When CuAg₅ (P4/nmm, tetragonal) is calculated with DFT (r2SCAN), the V/N is 16.3 Å³/atom. We ran r2SCAN+rVV10 on Cu₃In₅As₂Se₆ (I-43m, cubic) and found that its V/N is 25.2 Å³/atom. We ran HSEsol on Ag₁₆PbMg₇Ge₈Se₃₂ (P1, triclinic) and found that its V/N is 25.4 Å³/atom. When AgRh₂Te₄ (C2/m, monoclinic) is calculated with r2SCAN+rVV10, the V/N is 23.6 Å³/atom. When Mo₅N₆ (P6₃/mcm, hexagonal) is calculated with DFT (LDA), the V/N is 10.1 Å³/atom. We ran r2SCAN+rVV10 on La3MgAlS7 (P63) and found that its V/N is 22.8 Å³/atom. We ran r2SCAN+rVV10 on LiNb₂S₄ (R-3m, rhombohedral) and found that its V/N is 17.4 Å³/atom. We ran DFT (r2SCAN) on Ca₃Pd₂ (R-3, rhombohedral) and found that its V/N is 25.9 Å³/atom.